Simulation summary

1. GeSi3O8 (space group C2), -0.8% (001) biaxial strain: WC hole effective mass mh* harmonically averaged over directions 2.299 m_e
2. MgSiN2 (space group R3m), +3% equibiaxial strain in (0001), other strain components zero: rSCAN (remark: doubtful) hole effective mass mh* harmonically averaged over directions 0.940 m_e
3. NbW2ReSe8 (space group Pmm2): PBE hole effective mass mh* harmonically averaged over directions 0.973 m_e
4. 6H-SiC (space group P63mc), -1% (0001) biaxial strain: PBEsol hole effective mass mh* harmonically averaged over directions 0.726 m_e, strain energy 3.993 meV atom⁻¹, average in-plane stress (tensile positive) -6.215 GPa [lab value: unstrained SiC (6H, P63mc): hole mass = 1 m_e (single overall value)]
5. ScLuAl2O6 (space group P-3m1): PBE hole effective mass mh* harmonically averaged over directions 1.146 m_e
6. GaAlP2 (space group P3m1), uniaxial strain ε = +1.5% along [11-20]: PBE hole effective mass mh* harmonically averaged over directions 0.309 m_e, strain energy 1.783 meV atom⁻¹, uniaxial stress σ (positive in tension) 1.873 GPa
7. GeSc2Se2Te2 (space group Imm2), uniaxially strained by -3.6% along [001], zero transverse strain: PBE hole effective mass mh* harmonically averaged over directions 0.260 m_e, strain energy 12.99 meV atom⁻¹, uniaxial stress σ (positive in tension) -4.743 GPa
8. B4N3P (space group Cm), +1.5% biaxial strain in the (001) plane, other dimensions held: r²SCAN hole effective mass mh* harmonically averaged over directions 0.359 m_e, strain energy 6.977 meV atom⁻¹, average in-plane stress (tensile positive) 10.38 GPa